Computed values

As1 K2 Pb2 Sb1 (P3m1), neutral antimony self-interstitial, 24-atom supercell, referenced to the pure elements
functional: PBEsol+D3(BJ)
remark: doubtful: it includes the strain energy of another functional's geometry
E_f: 1.25 eV

Cs2 O3 Zr1 (Cmcm), neutral cesium vacancy defect, 36-atom supercell, referenced to the pure elements
functional: DFT-r2SCAN
remark: doubtful: it includes the strain energy of another functional's geometry
E_f: 3.84 eV

Al1 Cu2 Pt1 (C2/m)
functional: TASK
density of states within about 0.4 eV of the Fermi energy: 0.275 states/eV per atom

AgAu3In4O8 (R-3m)
functional: OFR2
remark: doubtful: it includes the strain energy of another functional's geometry
E_form: -1.12 eV per atom

Br2 Cl4 Mn1 Tl2 (I4/mmm)
functional: PET-OMat-S (machine-learned potential)
frequency of the highest optical mode at Γ in the computed cell: 332.1 1/cm
E_mix (ref. Tl₂MnBr₆ and Tl₂MnCl₆, both Fm3̄m): -0.577 meV/atom

Ni3 Sr2 (Cmce)
functional: DFT-r2SCAN
lattice parameter a: 4.993 Å
lattice parameter b: 10.39 Å
lattice constant c: 7.723 Å
D_calc: 5.823 g/cc
nearest-neighbor distance averaged over all atoms: 2.673 Å
min. internuclear distance: 2.446 Å

In4 S1 Se2 Te3 (Cm), antimony substitutional on tellurium (site 1 of 3), 1 of 9 replaced
functional: SOGGA
density of states within about 0.4 eV of the Fermi energy: 0.320 states/eV per atom

Mn1 P1 Pt5 (P4/mmm)
functional: PBEsol+DMFT
highest long-lived on-site d-electron moment in the paramagnetic (PM) phase: 4.169 Bohr magnetons
largest instantaneous d-electron local moment: 4.244 Bohr magnetons

I4 O1 Rb1 V1 (C2/m)
functional: r2SCAN+D3(BJ)
lattice parameter a: 15.11 Å
lattice parameter b: 3.596 Å
lattice constant c: 8.803 Å
D_calc: 4.800 g/cc
nearest-neighbor distance averaged over all atoms: 2.628 Å
mean bond length at the V site for 2-fold coordination: 1.798 Å

Fe1 Ir2 (1 0 0) surface (C2/m), film 18.6 angstroms in thickness
functional: DFT-PBEsol
remark: not the ground state
net spin moment: 0.74 Bohr magnetons per atom

As1 Se1 (Fm3̄m)
functional: DFT (LDA)
density of states within about 0.4 eV of the Fermi energy: 0.570 states/eV per atom

AlBiSe (P21/m)
functional: DFT (LDA)
remark: doubtful: it includes the strain energy of another functional's geometry
E_form: -0.39 eV per atom

Hf2PtSe4Te2, neutral Te vacancy (next to 3 Hf) in a sheet, 27-atom cell
functional: WC
remark: doubtful
electron affinity: 4.81 eV

S8 Se2 Sn4 Ti1 (C2/m)
functional: TM
remark: doubtful: it includes the strain energy of another functional's geometry
E_form: -0.68 eV per atom

YFe4As2 (P42/mnm), (100) surface, 10.7 Å film
functional: HISS
remark: doubtful
E_vac − E_F: 4.68 eV

Co9 La1 Mg2 (C2/m), neutral antisite lanthanum on the magnesium sublattice, 36 atoms per supercell
functional: DFT-r2SCAN
density of states within about 0.4 eV of the Fermi energy: 0.856 states/eV per atom
DOS spin polarization near E_F: -62.38 %
net spin magnetic moment per cell: 40.93 Bohr magnetons
max. atomic spin moment m_s: 1.814 Bohr magnetons